## a-InGaZnO4 (cooling rate 270 K/ps), Zn atom (with a share of the trapped electrons; neighbours O at 1.96, 2.10 and 2.49 Å; nearest metal Ga at 2.60 Å; 2.11 Å from the defect) at an O vacancy holding one H (charge -1; as H on metal; the missing O was bonded to 2 In and 2 Zn; nearest metals Zn at 1.8 Å, In at 2.1 Å, Zn at 2.1 Å, In at 2.4 Å and Ga at 3.3 Å)
r2SCAN meta-GGA results
remark: such values missed their lab check; a learned potential made the glass; it may ionize in a larger cell; metals trap two of the electrons, and in HSE06 such forms are almost never as stable as charge +1
quadrupole coupling C_Q of ⁶⁷Zn: 28.1 MHz
field-gradient asymmetry η: 0.78